DFT results

[rev-vdW-DF2] H/Si(111) at 1 ML coverage (one H atop each surface Si), band of the bend of SiH bonded to three Si (10 modes per cell) at the reacting site before the step Si-H* + SiMe3(NMe2) → Si-SiMe3* + HNMe2, 1.2 nm² supercell (remark: not checked against measurements): infrared intensity (per cell, field normal to the surface) = 0.0 km/mol
[PBEsol] (101)-oriented alpha-cristobalite SiO2 with 4.9 Q3 Si-OH surface sites per nm², band of the bend of OH bonded to Hf and Si (one mode per cell) at the reacting site after the step Hf-O-H* + ZrCl4 → Hf-O-ZrCl3* + HCl (earlier: HfCl4 binds at O-H and loses Cl as HCl, then H2O replaces the grafted group's Cl with OH, releasing HCl (three times)), 1.6 nm² supercell (remark: not checked against measurements; the product may have lower forms): infrared intensity (per cell, field normal to the surface) = 210 km/mol